{"compound": "interstitial O in amorphous InGaZnO4 of low density (4.75 g/cm³)", "system": "at a site where it rests at charge 0 as a peroxide ion, with O bonded to Ga at 1.86 Å, and O bonded to Zn at 1.97 Å, In at 2.14 Å", "method": "HSE06 (relaxed in HSE06)", "remark": "a learned potential made the glass; not checked against measurements, and a related check on crystals missed; one site in one model", "transition level below conduction band (0/-1) [eV]": 0.60, "transition level below conduction band (-1/-2) [eV]": 1.31, "transition level above valence band (0/-2) [eV]": 1.68, "transition level above valence band (0/-1) [eV]": 2.03, "transition level above valence band (-1/-2) [eV]": 1.33}
{"compound": "N on O's site in amorphous In-Ga-Zn oxide (In:Ga:Zn = 1:2:1)", "system": "at an O site originally bonded to Zn at 1.99 Å, In at 2.16 Å, Ga at 2.18 Å, In at 2.23 Å", "method": "DD-PBE0", "remark": "a learned potential made the glass; not checked against measurements, and a related check on crystals missed; one site in one model", "transition level below conduction band (+1/-1) [eV]": 1.79, "transition level above valence band (+1/-1) [eV]": 2.01}